First-principles data

Crystal, Symmetry, Functional, Result
MnCuAu, I4mm, r2SCAN, imaginary part of the interband dielectric function at 3 eV 9.7; imaginary part of the interband dielectric function at 5 eV 6.3
Ca2IrPd3Sb4, P-4m2, r2SCAN, imaginary part of the interband dielectric function at 0.5 eV 78; imaginary part of the interband dielectric function at 0.75 eV 53; imaginary part of the interband dielectric function at 1 eV 29; imaginary part of the interband dielectric function at 1.25 eV 21; imaginary part of the interband dielectric function at 1.5 eV 14; imaginary part of the interband dielectric function at 2 eV 7.7
Rh5Ir2Pt, I4/mmm, r2SCAN, imaginary part of the interband dielectric function at 3 eV 15; imaginary part of the interband dielectric function at 5 eV 4.0
Zr6RhAu, Pm-3, r2SCAN, imaginary part of the interband dielectric function at 0.5 eV 99; imaginary part of the interband dielectric function at 0.75 eV 59; imaginary part of the interband dielectric function at 1 eV 49; imaginary part of the interband dielectric function at 1.25 eV 47; imaginary part of the interband dielectric function at 1.5 eV 39; imaginary part of the interband dielectric function at 2 eV 28
HfNiRuAl, F-43m, r2SCAN, imaginary part of the interband dielectric function at 3 eV 17; imaginary part of the interband dielectric function at 5 eV 17
Sr3Pt2Sn4, C2/m, r2SCAN, imaginary part of the interband dielectric function at 3 eV 14; imaginary part of the interband dielectric function at 5 eV 6.3
NbGa, Cmcm, r2SCAN, imaginary part of the interband dielectric function at 3 eV 15; imaginary part of the interband dielectric function at 5 eV 8.4
Ni3Sn-type Mn3Sn, -, r2SCAN, imaginary part of the interband dielectric function at 0.5 eV 85; imaginary part of the interband dielectric function at 0.75 eV 53; imaginary part of the interband dielectric function at 1 eV 33; imaginary part of the interband dielectric function at 1.25 eV 27; imaginary part of the interband dielectric function at 1.5 eV 24; imaginary part of the interband dielectric function at 2 eV 18
Ba3Bi2O7, I4/mmm, r2SCAN, imaginary part of the interband dielectric function at 3 eV 1.9; imaginary part of the interband dielectric function at 5 eV 3.1
LaRuSn2, P21/m, r2SCAN, imaginary part of the interband dielectric function at 0.5 eV 23; imaginary part of the interband dielectric function at 0.75 eV 23; imaginary part of the interband dielectric function at 1 eV 29; imaginary part of the interband dielectric function at 1.25 eV 24; imaginary part of the interband dielectric function at 1.5 eV 17; imaginary part of the interband dielectric function at 2 eV 17
LaCu9Zn2, I41/amd, r2SCAN, imaginary part of the interband dielectric function at 3 eV 11; imaginary part of the interband dielectric function at 5 eV 5.1
Ti6FePd, C2/m, r2SCAN, imaginary part of the interband dielectric function at 3 eV 19; imaginary part of the interband dielectric function at 5 eV 8.7
ScMg5In2, Amm2, r2SCAN, imaginary part of the interband dielectric function at 0.5 eV 103; imaginary part of the interband dielectric function at 0.75 eV 67; imaginary part of the interband dielectric function at 1 eV 45; imaginary part of the interband dielectric function at 1.25 eV 42; imaginary part of the interband dielectric function at 1.5 eV 33; imaginary part of the interband dielectric function at 2 eV 22
AgNiSe2, P63/mmc, r2SCAN, imaginary part of the interband dielectric function at 3 eV 8.6; imaginary part of the interband dielectric function at 5 eV 5.7
Zr6AlO, R-3, r2SCAN, imaginary part of the interband dielectric function at 0.5 eV 64; imaginary part of the interband dielectric function at 0.75 eV 44; imaginary part of the interband dielectric function at 1 eV 41; imaginary part of the interband dielectric function at 1.25 eV 33; imaginary part of the interband dielectric function at 1.5 eV 30; imaginary part of the interband dielectric function at 2 eV 22
SnSiP, Cmcm, r2SCAN+rVV10, imaginary part of the interband dielectric function at 0.5 eV 5.6; imaginary part of the interband dielectric function at 0.75 eV 4.4; imaginary part of the interband dielectric function at 1 eV 7.4; imaginary part of the interband dielectric function at 1.25 eV 11; imaginary part of the interband dielectric function at 1.5 eV 16; imaginary part of the interband dielectric function at 2 eV 17
SrCu2Sb2, P4/nmm, r2SCAN, imaginary part of the interband dielectric function at 0.5 eV 29; imaginary part of the interband dielectric function at 0.75 eV 18; imaginary part of the interband dielectric function at 1 eV 12; imaginary part of the interband dielectric function at 1.25 eV 5.6; imaginary part of the interband dielectric function at 1.5 eV 3.8; imaginary part of the interband dielectric function at 2 eV 5.6
Mn6Ni16As7, Fm-3m, r2SCAN, imaginary part of the interband dielectric function at 3 eV 13; imaginary part of the interband dielectric function at 5 eV 6.2
LaNi4Zn, Cmmm, r2SCAN, imaginary part of the interband dielectric function at 3 eV 11; imaginary part of the interband dielectric function at 5 eV 7.4
ScGeSe, P4/nmm, r2SCAN, imaginary part of the interband dielectric function at 0.5 eV 19; imaginary part of the interband dielectric function at 0.75 eV 16; imaginary part of the interband dielectric function at 1 eV 9.8; imaginary part of the interband dielectric function at 1.25 eV 7.3; imaginary part of the interband dielectric function at 1.5 eV 12; imaginary part of the interband dielectric function at 2 eV 8.2
La3RhPd2, Cmmm, r2SCAN, imaginary part of the interband dielectric function at 0.5 eV 16; imaginary part of the interband dielectric function at 0.75 eV 6.9; imaginary part of the interband dielectric function at 1 eV 11; imaginary part of the interband dielectric function at 1.25 eV 17; imaginary part of the interband dielectric function at 1.5 eV 20; imaginary part of the interband dielectric function at 2 eV 20
Ca2ZrPt3Ge4, P-4m2, r2SCAN, imaginary part of the interband dielectric function at 3 eV 9.8; imaginary part of the interband dielectric function at 5 eV 7.9
TiPtAuZn, F-43m, r2SCAN, imaginary part of the interband dielectric function at 0.5 eV 85; imaginary part of the interband dielectric function at 0.75 eV 51; imaginary part of the interband dielectric function at 1 eV 24; imaginary part of the interband dielectric function at 1.25 eV 18; imaginary part of the interband dielectric function at 1.5 eV 18; imaginary part of the interband dielectric function at 2 eV 13
Lu3Mn3Ga2Si, P-62m, r2SCAN, imaginary part of the interband dielectric function at 0.5 eV 33; imaginary part of the interband dielectric function at 0.75 eV 32; imaginary part of the interband dielectric function at 1 eV 29; imaginary part of the interband dielectric function at 1.25 eV 29; imaginary part of the interband dielectric function at 1.5 eV 28; imaginary part of the interband dielectric function at 2 eV 20